formula	space group	functional	remark	ΔHf [eV/atom]
TiNbAlC	P-6m2	DFT-PBEsol	-	-0.71
HfRh2Pd	P4/mmm	DFT-r2SCAN	-	-0.77
ScSb3Se6	R3m	rVV10	-	-0.59
Mg2HgZn2Te5	R3m	DFT-PBEsol	-	-0.49
AlGeSi6	R3	vdW-DF	doubtful: it includes the strain energy of another functional's geometry	0.24
Ag2RbPS4	I-42m	DFT-HSE06	doubtful: it includes the strain energy of another functional's geometry	-0.57
HfMoC2	P63/mmc	DFT-HSE06	-	-0.65
RbLiSO4 (lithium rubidium sulfate)	F-43m	DFT-PBEsol	-	-1.97